- Y₄CuZn₂Ga (space group R-3m), Mg_Zn, 1 of 8 replaced: HSE06 energy of substitution 0.61 eV
- tantalum dioxyfluoride (space group Ima2), W_Ta, 1 of 8 replaced: PBEsol (remark: doubtful) energy of substitution 3.19 eV
- Zn2Mo3O8 (space group P63mc), Cr substituting for Zn (4-fold site), 1 in 4: LDA (remark: doubtful: it includes the strain energy of another functional's geometry) energy of substitution 0.83 eV
- AgNCO (space group P2₁/m), Se_N, 1 of 12 replaced: r2SCAN+D3(BJ) energy of substitution 2.89 eV
- InGaP₂ (space group P1), Fe_Ga (site 1 of 2), 1 of 8 replaced: PBEsol energy of substitution 1.84 eV
- Zr₄S₅SeTe₂ (space group Pm), As_S (site 5 of 5), 1 of 15 replaced: r²SCAN (remark: doubtful: it includes the strain energy of another functional's geometry) energy of substitution 2.24 eV
- ScCuGa₂ (space group P4/mmm), Nb_Sc, 1 of 8 replaced: PET-MAD-S 1.6 (machine-learned potential) energy of substitution 0.24 eV
- Cu2ZnSnS4 (space group I-4), Pb substituting for Zn, 1 in 4: r²SCAN energy of substitution 1.89 eV
- M-type GdTaO4 (space group C2/c), Hf substituting for Gd, 1 in 4: SevenNet-l3i5 (machine-learned potential) energy of substitution 1.67 eV
- La₂Ir₄AsP₃ (space group P-4m2), Sn_As, 1 of 4 replaced: PET-OMAD-S (machine-learned potential) energy of substitution 1.07 eV
- Cd₂Zn₂S₃Te (space group Pm), Ga_Zn (next to 3 S and 1 Te), 1 of 8 replaced: HSE06 (remark: doubtful: it includes the strain energy of another functional's geometry) energy of substitution 1.49 eV
- ScIn₇N₈ (space group C2/m), As_N (site 1 of 4), 1 of 16 replaced: vdW-DF-cx (remark: doubtful: it includes the strain energy of another functional's geometry) energy of substitution 3.22 eV
- cubic perovskite BaMoO₃, Br_O, 1 of 24 replaced: MS1 (remark: doubtful: it includes the strain energy of another functional's geometry) energy of substitution 6.27 eV
- anatase titanium dioxide (space group I4₁/amd), Pd_Ti, 1 of 10 replaced: r2SCAN+D3(BJ)-ATM energy of substitution 9.67 eV
- NbMoS₂Se₂ (space group P3m1), I_Se (next to 3 Nb), 1 of 8 replaced: optB88-vdW (remark: doubtful: it includes the strain energy of another functional's geometry) energy of substitution -0.03 eV
- silver indium telluride (space group I-42d), P_Te, 1 of 16 replaced: vdW-DF (remark: doubtful: it includes the strain energy of another functional's geometry) energy of substitution 1.08 eV